Calculated properties

CsCl-type PdMg in Pm3̄m by DFT-LDA => density of states N(E) averaged over approximately EF ± 0.2 eV 0.422 states/eV per atom, mean carrier speed at the Fermi energy 6.413 10⁵ m/s
Na₆PBi in R3̄m, +3.6% (0001) biaxial strain by PBE+D3(BJ) => strain energy per atom 11.51 meV/atom, mean in-plane stress σ∥ (positive = tensile) 2.036 GPa
ordered SrHf₀.₅Zr₀.₅O₃ in P4/mmm by DFT (PBEsol) => atomic volume 14.0 Å3/atom
NaLi₂F₃ in I4/mmm, under uniaxial strain of +2% in the [001] direction by DFT (PBE) => lattice parameter a 3.081 angstrom, unit-cell parameter c 13.01 angstrom, ρ_calc 2.524 g/cm³, mean nearest-neighbor separation 2.023 angstrom, shortest Na–neighbor distance in the first coordination shell 2.178 angstrom, maximum first-shell Na–neighbour separation r_max 2.289 angstrom
LaScGe in I4/mmm by DFT-LDA => computed band gap 0.00 eV
MgCd₃Zn₂S₆ in P3m1 by PET-MAD-S 1.6 (machine-learned potential) => atomic volume 22.9 Å3/atom
zinc-blende GeC, -2.25% (110) biaxial strain by DFT (PBEsol) => low-frequency dielectric constant 10.7
Pb₂GaSbO₆ in P4/mmm by DFT (PBEsol) => computed min. direct gap 0.772 eV